First-principles data

Task: estimate the r²SCAN result for iridium diffusion via vacancies in hexagonal NbN [P-6m2, #187] (substitutional on the Nb site, paired with V_Nb).
Answer: net Bader charge of the Ir atom in the transition state 0.40 e, transition-state iridium magnetic moment 0.41 Bohr magnetons, defect relaxation volume in the saddle-point configuration -0.2 Å^3 and nearest iridium-nitrogen distance at the transition state 1.88 Å

Task: estimate the r²SCAN result for borosilicate glass (4 B : 15 Si) with a single Ir interstitial (for q = 0, averaged over cells with only the lowest-energy site of each counted) (remark: the glass is a bond-switching model).
Answer: Bader partial charge of iridium -0.14 e and net magnetic moment (spin) 1 Bohr magnetons